DFT results

| Formula | Case | Theory | Remark | Desorption energy of the etch product [eV] |
|---|---|---|---|---|
| fluorinated β-Ga2O3(010), with 11.6 F per nm² | reaction Ga(CO)* + 3 F* → Ga vacancy + GaF3(CO)(g) at a top Ga atom (originally bonded to 3 F and 2 O), 1.37 nm² cell | ωB97M-V//r²SCAN+rVV10 | not checked against measurements; the surface is metastable, as it has a lower form | 5.10 |